First-principles data

gas-phase oxidative addition Rh(EtCp) + H2O → RhH(EtCp)(OH)
functional: transition-state theory with Eckart tunneling on CCSD(T)//ωB97X-D3(BJ)
remark: the same calculation in ωB97M-V missed its lab check on rates; needs a change of spin, so may be far slower; another path, which needs no crossing of spins, may set the rate; may be far slower at low pressure; its basis overbinds saddles with such heavy atoms, so the barrier is probably too low
common logarithm of the limiting high-pressure second-order rate constant in cm³/(molecule·s) at 100 °C via the singlet pathway: -14.8
common logarithm of the limiting high-pressure second-order rate constant in cm³/(molecule·s) at 200 °C via the singlet pathway: -14.7
common logarithm of the limiting high-pressure second-order rate constant in cm³/(molecule·s) at 300 °C via the singlet pathway: -14.6
common logarithm of the limiting high-pressure second-order rate constant in cm³/(molecule·s) at 400 °C via the singlet pathway: -14.5

gas-phase ligand exchange between Ni(CH2CHCH2)Cp and SiH(CH3)3 to form NiHCp and Si(CH2CHCH2)(CH3)3
functional: transition-state theory with Eckart tunneling on ωB97M-V//ωB97X-D3(BJ)
remark: not checked against measurements; part of the path wasn't followed, so the barrier may be higher; needs a change of spin, so may be far slower
common logarithm of the limiting high-pressure second-order rate constant in cm³/(molecule·s) at 100 °C via the singlet pathway: -29.7
common logarithm of the limiting high-pressure second-order rate constant in cm³/(molecule·s) at 200 °C via the singlet pathway: -26.7
common logarithm of the limiting high-pressure second-order rate constant in cm³/(molecule·s) at 300 °C via the singlet pathway: -24.6
common logarithm of the limiting high-pressure second-order rate constant in cm³/(molecule·s) at 400 °C via the singlet pathway: -23.2

RhH(CO)3 + Cl2 → RhHCl2(CO)3 (gas phase, oxidative addition)
functional: transition-state theory with Eckart tunneling on r2SCAN-D4//ωB97X-D3(BJ)
remark: the same calculation in ωB97M-V missed its lab check on rates; spin-contaminated; may be far slower at low pressure
log10 k at 100 °C (high-pressure limit, k in cm³ molecule⁻¹ s⁻¹): -17.7
log10 k at 200 °C (high-pressure limit, k in cm³ molecule⁻¹ s⁻¹): -17.0
log10 k at 300 °C (high-pressure limit, k in cm³ molecule⁻¹ s⁻¹): -16.4
log10 k at 400 °C (high-pressure limit, k in cm³ molecule⁻¹ s⁻¹): -16.0

vapor-phase ligand metathesis of SiBr4 with BCl3 giving SiBr3Cl and BBrCl2
functional: transition-state theory with Eckart tunneling on CCSD(T)//ωB97X-D3(BJ)
remark: not checked against measurements; its basis overbinds saddles with such heavy atoms, so the barrier is probably too low
log10 k at 100 °C (high-pressure limit, k in cm³ molecule⁻¹ s⁻¹): -35.3
log10 k at 200 °C (high-pressure limit, k in cm³ molecule⁻¹ s⁻¹): -30.9
log10 k at 300 °C (high-pressure limit, k in cm³ molecule⁻¹ s⁻¹): -28.0
log10 k at 400 °C (high-pressure limit, k in cm³ molecule⁻¹ s⁻¹): -25.9

the gas-phase protolysis BBr3 + PH3 → BBr2PH2 + HBr
functional: transition-state theory with Eckart tunneling on ωB97M-V//ωB97X-D3(BJ)
remark: this method missed its lab check on rates
log10 k at 100 °C (high-pressure limit, k in cm³ molecule⁻¹ s⁻¹): -29.1
log10 k at 200 °C (high-pressure limit, k in cm³ molecule⁻¹ s⁻¹): -25.7
log10 k at 300 °C (high-pressure limit, k in cm³ molecule⁻¹ s⁻¹): -23.4
log10 k at 400 °C (high-pressure limit, k in cm³ molecule⁻¹ s⁻¹): -21.8

gas-phase abstraction Rh(MeCp)(chd) + NH2 → Rh(cyclo[CH2CHCHCHCHCH])(MeCp) + NH3, chd: 1,3-cyclohexadiene
functional: transition-state theory with Eckart tunneling on r2SCAN-D4//ωB97X-D3(BJ)
remark: not checked against measurements; overstated, as the saddle lies below the reactants
log10 k at 100 °C (high-pressure limit, k in cm³ molecule⁻¹ s⁻¹): -12.6
log10 k at 200 °C (high-pressure limit, k in cm³ molecule⁻¹ s⁻¹): -12.7
log10 k at 300 °C (high-pressure limit, k in cm³ molecule⁻¹ s⁻¹): -12.7
log10 k at 400 °C (high-pressure limit, k in cm³ molecule⁻¹ s⁻¹): -12.7

gas-phase protolysis RuCp2 + CH3CH2OH → Ru(CH3CH2O)Cp + CpH
functional: transition-state theory with Eckart tunneling on PBE0-D3(BJ)//ωB97X-D3(BJ)
remark: the same calculation in ωB97M-V missed its lab check on rates
log10 k at 100 °C (high-pressure limit, k in cm³ molecule⁻¹ s⁻¹): -42.5
log10 k at 200 °C (high-pressure limit, k in cm³ molecule⁻¹ s⁻¹): -35.4
log10 k at 300 °C (high-pressure limit, k in cm³ molecule⁻¹ s⁻¹): -31.5
log10 k at 400 °C (high-pressure limit, k in cm³ molecule⁻¹ s⁻¹): -28.8

reaction of Ta(CH3)3Cl2 with CH3SH to form Ta(CH3S)(CH3)3Cl and HCl in the gas phase
functional: transition-state theory with Eckart tunneling on CCSD(T)//ωB97X-D3(BJ)
remark: the same calculation in ωB97M-V missed its lab check on rates; its basis overbinds saddles with such heavy atoms, so the barrier is probably too low
log10 k at 100 °C (high-pressure limit, k in cm³ molecule⁻¹ s⁻¹): -25.7
log10 k at 200 °C (high-pressure limit, k in cm³ molecule⁻¹ s⁻¹): -23.3
log10 k at 300 °C (high-pressure limit, k in cm³ molecule⁻¹ s⁻¹): -21.6
log10 k at 400 °C (high-pressure limit, k in cm³ molecule⁻¹ s⁻¹): -20.4

reaction of AlHCl2 with H2 to form AlH2Cl and HCl in the gas phase
functional: transition-state theory with Eckart tunneling on r2SCAN-D4//ωB97X-D3(BJ)
remark: the same calculation in ωB97M-V missed its lab check on rates
log10 k at 100 °C (high-pressure limit, k in cm³ molecule⁻¹ s⁻¹): -30.0
log10 k at 200 °C (high-pressure limit, k in cm³ molecule⁻¹ s⁻¹): -25.9
log10 k at 300 °C (high-pressure limit, k in cm³ molecule⁻¹ s⁻¹): -23.3
log10 k at 400 °C (high-pressure limit, k in cm³ molecule⁻¹ s⁻¹): -21.5

reaction of SiH3N(CH3)2 with CH3SH to form SiH3SCH3 and HN(CH3)2 in the gas phase
functional: transition-state theory with Eckart tunneling on ωB97M-V//ωB97X-D3(BJ)
remark: this method missed its lab check on rates; part of the path wasn't followed, so the barrier may be higher
log10 k at 100 °C (high-pressure limit, k in cm³ molecule⁻¹ s⁻¹): -24.1
log10 k at 200 °C (high-pressure limit, k in cm³ molecule⁻¹ s⁻¹): -22.1
log10 k at 300 °C (high-pressure limit, k in cm³ molecule⁻¹ s⁻¹): -20.8
log10 k at 400 °C (high-pressure limit, k in cm³ molecule⁻¹ s⁻¹): -19.8

reaction Ir(hfac)(CO)2 + N2H4 → Ir(NH2NH)(CO)2 + Hhfac in the gas phase, Hhfac: hexafluoroacetylacetone (enol), hfac: hexafluoroacetylacetonate
functional: transition-state theory with Eckart tunneling on PW6B95-D3(BJ)//ωB97X-D3(BJ)
remark: the same calculation in ωB97M-V missed its lab check on rates
log10 k at 100 °C (high-pressure limit, k in cm³ molecule⁻¹ s⁻¹): -21.9
log10 k at 200 °C (high-pressure limit, k in cm³ molecule⁻¹ s⁻¹): -20.4
log10 k at 300 °C (high-pressure limit, k in cm³ molecule⁻¹ s⁻¹): -19.4
log10 k at 400 °C (high-pressure limit, k in cm³ molecule⁻¹ s⁻¹): -18.7

the gas-phase abstraction HfI4 + GeH3 → HfI3 + GeH3I
functional: transition-state theory with Eckart tunneling on ωB97M-V//ωB97X-D3(BJ)
remark: not checked against measurements; part of the path wasn't followed, so the barrier may be higher; strong spin-orbit coupling is left out
log10 k at 100 °C (high-pressure limit, k in cm³ molecule⁻¹ s⁻¹): -19.3
log10 k at 200 °C (high-pressure limit, k in cm³ molecule⁻¹ s⁻¹): -18.1
log10 k at 300 °C (high-pressure limit, k in cm³ molecule⁻¹ s⁻¹): -17.3
log10 k at 400 °C (high-pressure limit, k in cm³ molecule⁻¹ s⁻¹): -16.7

gas-phase insertion Pt(MeCp)(CH3)3 + SiF2 → Pt(SiF2CH3)(MeCp)(CH3)2
functional: transition-state theory with Eckart tunneling on r2SCAN-D4//ωB97X-D3(BJ)
remark: the same calculation in ωB97M-V missed its lab check on rates; a far lower saddle may exist; may be far slower at low pressure
log10 k at 100 °C (high-pressure limit, k in cm³ molecule⁻¹ s⁻¹): -26.2
log10 k at 200 °C (high-pressure limit, k in cm³ molecule⁻¹ s⁻¹): -23.9
log10 k at 300 °C (high-pressure limit, k in cm³ molecule⁻¹ s⁻¹): -22.3
log10 k at 400 °C (high-pressure limit, k in cm³ molecule⁻¹ s⁻¹): -21.2

reaction of AlH2(CH3) with H2 to form AlH3 and CH4 in the gas phase
functional: transition-state theory with Eckart tunneling on CCSD(T)//ωB97X-D3(BJ)
remark: the same calculation in ωB97M-V missed its lab check on rates
log10 k at 100 °C (high-pressure limit, k in cm³ molecule⁻¹ s⁻¹): -28.2
log10 k at 200 °C (high-pressure limit, k in cm³ molecule⁻¹ s⁻¹): -25.0
log10 k at 300 °C (high-pressure limit, k in cm³ molecule⁻¹ s⁻¹): -22.8
log10 k at 400 °C (high-pressure limit, k in cm³ molecule⁻¹ s⁻¹): -21.2

gas-phase protolysis Ti(N(CH3)2)2Cl2 + HCl → Ti(N(CH3)2)Cl3 + HN(CH3)2
functional: transition-state theory with Eckart tunneling on ωB97M-V//ωB97X-D3(BJ)
remark: this method missed its lab check on rates; overstated, as the saddle lies below the reactants
log10 k at 100 °C (high-pressure limit, k in cm³ molecule⁻¹ s⁻¹): -12.6
log10 k at 200 °C (high-pressure limit, k in cm³ molecule⁻¹ s⁻¹): -12.7
log10 k at 300 °C (high-pressure limit, k in cm³ molecule⁻¹ s⁻¹): -12.8
log10 k at 400 °C (high-pressure limit, k in cm³ molecule⁻¹ s⁻¹): -12.9

Pt(CH3)2(CO)2 + Si2H6 → Pt(SiH3)2(CH3)2(CO)2 (gas phase, oxidative addition)
functional: transition-state theory with Eckart tunneling on CCSD(T)//ωB97X-D3(BJ)
remark: the same calculation in ωB97M-V missed its lab check on rates; may be far slower at low pressure; its basis overbinds saddles with such heavy atoms, so the barrier is probably too low
log10 k at 100 °C (high-pressure limit, k in cm³ molecule⁻¹ s⁻¹): -28.0
log10 k at 200 °C (high-pressure limit, k in cm³ molecule⁻¹ s⁻¹): -25.3
log10 k at 300 °C (high-pressure limit, k in cm³ molecule⁻¹ s⁻¹): -23.5
log10 k at 400 °C (high-pressure limit, k in cm³ molecule⁻¹ s⁻¹): -22.2

reaction of RuO(NH2)2F2 with NH3 to form RuO(NH2)3F and HF in the gas phase
functional: transition-state theory with Eckart tunneling on r2SCAN-D4//ωB97X-D3(BJ) (ωB97X-V for some structures)
remark: the same calculation in ωB97M-V missed its lab check on rates
log10 k at 100 °C (high-pressure limit, k in cm³ molecule⁻¹ s⁻¹): -16.6
log10 k at 200 °C (high-pressure limit, k in cm³ molecule⁻¹ s⁻¹): -16.0
log10 k at 300 °C (high-pressure limit, k in cm³ molecule⁻¹ s⁻¹): -15.6
log10 k at 400 °C (high-pressure limit, k in cm³ molecule⁻¹ s⁻¹): -15.3

the gas-phase ligand exchange Ti(CH3)2Cl2 + Al(CH3)3 → Ti(CH3)3Cl + Al(CH3)2Cl
functional: transition-state theory with Eckart tunneling on PBE0-D3(BJ)//ωB97X-D3(BJ)
remark: not checked against measurements; a lower saddle may exist; overstated, as the saddle lies below the reactants
log10 k at 100 °C (high-pressure limit, k in cm³ molecule⁻¹ s⁻¹): -11.9
log10 k at 200 °C (high-pressure limit, k in cm³ molecule⁻¹ s⁻¹): -12.4
log10 k at 300 °C (high-pressure limit, k in cm³ molecule⁻¹ s⁻¹): -12.9
log10 k at 400 °C (high-pressure limit, k in cm³ molecule⁻¹ s⁻¹): -13.1

protolysis Si(CH3)3(N(CH3)2) + CH3SH → Si(CH3)3(SCH3) + HN(CH3)2 (gas phase)
functional: transition-state theory with Eckart tunneling on PW6B95-D3(BJ)//ωB97X-D3(BJ)
remark: the same calculation in ωB97M-V missed its lab check on rates; part of the path wasn't followed, so the barrier may be higher
log10 k at 100 °C (high-pressure limit, k in cm³ molecule⁻¹ s⁻¹): -27.4
log10 k at 200 °C (high-pressure limit, k in cm³ molecule⁻¹ s⁻¹): -24.9
log10 k at 300 °C (high-pressure limit, k in cm³ molecule⁻¹ s⁻¹): -23.3
log10 k at 400 °C (high-pressure limit, k in cm³ molecule⁻¹ s⁻¹): -22.1

vapor-phase ligand metathesis of SiHCl3 with In(CH3)3 giving SiCl3CH3 and InH(CH3)2
functional: transition-state theory with Eckart tunneling on PBE0-D3(BJ)//ωB97X-D3(BJ)
remark: not checked against measurements
log10 k at 100 °C (high-pressure limit, k in cm³ molecule⁻¹ s⁻¹): -27.4
log10 k at 200 °C (high-pressure limit, k in cm³ molecule⁻¹ s⁻¹): -25.0
log10 k at 300 °C (high-pressure limit, k in cm³ molecule⁻¹ s⁻¹): -23.3
log10 k at 400 °C (high-pressure limit, k in cm³ molecule⁻¹ s⁻¹): -22.2

the gas-phase protolysis TaHCp2(OH)2 + H2O → TaCp2(OH)3 + H2
functional: transition-state theory with Eckart tunneling on ωB97M-V//ωB97X-D3(BJ)
remark: this method missed its lab check on rates
log10 k at 100 °C (high-pressure limit, k in cm³ molecule⁻¹ s⁻¹): -24.0
log10 k at 200 °C (high-pressure limit, k in cm³ molecule⁻¹ s⁻¹): -21.8
log10 k at 300 °C (high-pressure limit, k in cm³ molecule⁻¹ s⁻¹): -20.3
log10 k at 400 °C (high-pressure limit, k in cm³ molecule⁻¹ s⁻¹): -19.2

abstraction Al(CH3CH(CH3)O)(CH3)2 + CF3 → Al(CH3C(CH3)O)(CH3)2 + CHF3 in the gas phase
functional: transition-state theory with Eckart tunneling on PBE0-D3(BJ)//ωB97X-D3(BJ)
log10 k at 100 °C (high-pressure limit, k in cm³ molecule⁻¹ s⁻¹): -15.4
log10 k at 200 °C (high-pressure limit, k in cm³ molecule⁻¹ s⁻¹): -15.4
log10 k at 300 °C (high-pressure limit, k in cm³ molecule⁻¹ s⁻¹): -15.3
log10 k at 400 °C (high-pressure limit, k in cm³ molecule⁻¹ s⁻¹): -15.2

gas-phase abstraction Ru(cod)(CO)3 + OH → Ru(cyclo[CH2CH2CHCHCH2CHCHCH])(CO)3 + H2O, cod: 1,5-cyclooctadiene
functional: transition-state theory with Eckart tunneling on ωB97M-V//ωB97X-D3(BJ)
remark: not checked against measurements; overstated, as the saddle lies below the reactants
log10 k at 100 °C (high-pressure limit, k in cm³ molecule⁻¹ s⁻¹): -10.4
log10 k at 200 °C (high-pressure limit, k in cm³ molecule⁻¹ s⁻¹): -10.9
log10 k at 300 °C (high-pressure limit, k in cm³ molecule⁻¹ s⁻¹): -11.2
log10 k at 400 °C (high-pressure limit, k in cm³ molecule⁻¹ s⁻¹): -11.4

the gas-phase abstraction Cu(P(CH3)3)(acac) + CH3 → Cu(P(CH2)(CH3)2)(acac) + CH4, acac: acetylacetonate
functional: transition-state theory with Eckart tunneling on ωB97M-V//ωB97X-D3(BJ)
remark: not checked against measurements
log10 k at 100 °C (high-pressure limit, k in cm³ molecule⁻¹ s⁻¹): -19.2
log10 k at 200 °C (high-pressure limit, k in cm³ molecule⁻¹ s⁻¹): -18.2
log10 k at 300 °C (high-pressure limit, k in cm³ molecule⁻¹ s⁻¹): -17.4
log10 k at 400 °C (high-pressure limit, k in cm³ molecule⁻¹ s⁻¹): -16.8